Calculated properties

Within HSE06+D3, AuSCl (space group P2_1/c, No. 14) is found to have a formation enthalpy of -0.12 eV atom⁻¹. Within HSE06, HfY2O5 (space group Cmcm, No. 63) is found to have a magnetic moment per atom of 0.00 Bohr magnetons per atom. Within r²SCAN, a (001)-oriented surface of Zr2Fe2Ca3SiO12 (space group I4_1/acd, No. 142) is found to have a surface formation energy of 1.60 J m-2. Within r²SCAN, the (110) surface of InAl3As4 (space group P-43m) is found to have a surface formation energy of 0.77 J m-2.